We ran r²SCAN+rVV10 on NaAuSe (Cmcm) (without spin polarization) and found that its formation energy is -0.7 eV per atom. When Rb2AgAs (Cmcm) is calculated with evGW0, the computed band gap is 2.3 eV.